DFT results

Q: What does LAK give for Ti$_4$FeRh [P4/mmm, no. 123] (-1% uniaxial strain along [110])?
A: The D(E) averaged from about 0.2 eV below to about 0.2 eV above E$_F$ is 0.700 states/eV per atom.

Task: estimate the DFT (PBEsol) result for Mn4GaC2As [P-6m2] (at 3 GPa).
Answer: magnetic moment per atom 0.80 μB per atom

Q: What does r²SCAN+D3(BJ) give for C$_{18}$H$_{14}$O$_2$Se$_2$ [P$\bar{1}$, no. 2]?
A: The enthalpy of formation is -0.04 eV/atom.

Q: What does optB88-vdW give for SbNSe [P2$_1$/c, no. 14] (+2% biaxial strain in the (001) plane)?
A: The electron effective mass is 0.64 m0.

Q: What does DFT (PBEsol) give for RbSbF4 [C2]?
A: The ε$_s$ is 7.3.

Task: estimate the DFT (PBEsol) result for Cs$_2$H$_2$SSe [P$\bar{1}$, no. 2] (P-1 order with 0% unlike pairs).
Answer: density 3.378 g/cm³, mean nearest-neighbor separation 2.010 Å, unit-cell edge length a 7.263 Å, b-axis length 7.278 Å and unit-cell edge length c 7.807 Å

Task: estimate the r²SCAN0 result for Mo3Te4 [R-3] (+1.6% biaxial strain in the (11-20) plane).
Answer: elastic strain energy 1.151 meV/atom and average of the two in-plane principal stresses (tension taken as positive) 0.627 GPa

Q: What does mBEEF give for TiMoRuCo$_3$ [R3m, no. 160] (remark: doubtful: it includes the strain energy of another functional's geometry)?
A: The enthalpy of formation is 0.00 eV/atom.

Task: estimate the HSE06 hybrid DFT result for Lu2Hf2O7 [C2/m].
Answer: strong optical absorption onset E$_{onset}$ at 10 μm⁻¹ 7.148 eV, reflectance R at λ = 589 nm 8.746 %, index of refraction at 589 nm 1.840, k at 589 nm 0.000, index of refraction at 193 nm 2.238 and k at 193 nm 0.028

Q: What does r²SCAN+rVV10 give for CuNCO [Cm, no. 8] (remark: doubtful)?
A: The harmonic average of the effective mass of holes over crystal directions is 3.539 m0.

Task: estimate the rMS-RPBEl result for RuCoCuAl [P4mm, no. 99] (remark: doubtful: it includes the strain energy of another functional's geometry).
Answer: enthalpy of formation -0.09 eV/atom

Task: estimate the DFT (PBEsol) result for Cr6FePt5 [Immm] (remark: doubtful).
Answer: magnetic moment per atom 0.31 μB per atom

Task: estimate the vdW-DF-cx result for Cs4HgP2 [R-3m].
Answer: lowest ω$_{opt}$(Γ) (< 0 if imaginary) 34.29 cm^-1

Q: What does DFT (PBEsol) give for TiNi4Ga3 [I4/mmm]?
A: The enthalpy of formation is -0.50 eV/atom.

Q: What does r2SCAN meta-GGA give for CsKGa$_2$Pb$_2$ [P4mm, no. 99]?
A: The enthalpy of formation is -0.21 eV/atom.

Task: estimate the GFN1-xTB (tight binding) result for rhombohedral WS$_2$ (+4.5% shear strain between [1-100] and [11-20]) (remark: doubtful).
Answer: electron effective mass 0.91 m0